- NiTaSi (P-62m, #189), As replacing Si (AsSi) (next to 3 Ni and 6 Ta), 16.7% As: r²SCAN unit-cell edge length a 6.157 Å, c 3.686 Å, mean dopant–neighbour distance over the 9 closest atoms 2.569 Å, relative change in volume per atom 0.858 %
- Bi2Ba5P (P-1, #2), Se replacing P (SeP), 1 in 4: r²SCAN unit-cell edge length a 8.091 Å, cell length b 9.347 Å, c 10.31 Å, mean dopant–neighbour distance over the 6 closest atoms 3.301 Å, relative change in volume per atom -0.067 %
- CsPH (P1, #1), Rb replacing Cs (RbCs) (10-fold site), 1 in 12: r²SCAN unit-cell edge length a 5.520 Å, cell length b 6.432 Å, c 6.577 Å, mean dopant–neighbour distance over the 10 closest atoms 3.431 Å, relative change in volume per atom -1.230 %
- cubic Fe3O4, C replacing O (CO), 1 in 16: r²SCAN unit-cell edge length a 8.410 Å, mean dopant–neighbour distance over the 4 closest atoms 1.927 Å, relative change in volume per atom -1.460 %